When a C atom (in C3NiO3; bonded to O and Ni; one of 3 alike) of the adsorbed product of the step Ni(CO)4 → Ni(CO)3* + CO on α-Al2O3 (0001) (hydroxylated, bridging OH: 15.3 nm⁻²) (coverage = 0.73/nm2) is calculated with r2SCAN on r2SCAN+rVV10 geometries (remark: the product may have lower forms), the Bader atomic charge q(C) in the electronic ground state is 0.96 e and the range of initial-state C 1s core-level shifts among like atoms (max − min) is 0.09 eV. We ran r2SCAN on r2SCAN+rVV10 geometries on a C atom (bonded to 3 H and C; 4.2 Å above the adsorbate-free surface's top heavy atom) of intact adsorbed ZnEt2 on bare (110)-oriented tungsten surface (coverage = 0.88/nm2) (remark: at best metastable, as a reacted form is lower; a charge-transfer final state, so the main line may lie higher) and found that its q_Bader(C) with the core hole (hole charge included) is -1.09 e and its number of electrons gained by the adsorbate on core-hole formation from Bader analysis, which overestimates the charge transfer is 0.51. We ran r2SCAN on r2SCAN+rVV10 geometries on a C atom (in CHCoO2; bonded to H, 2 O and Co) of the adsorbed product of the step O-Co(C5H5)* + HCOOH → O-Co(O2CH)* + CpH (earlier: CoCp2 binds at O-H and loses Cp as CpH) on α-cristobalite SiO2(101) slab with single (Q3) silanols at a coverage of 4.9 nm⁻² (coverage = 0.61/nm2) (remark: the product may have lower forms) and found that its Bader atomic charge q(C) in the electronic ground state is 1.65 e and its ground-state local spin moment of C is 0.01 Bohr magnetons.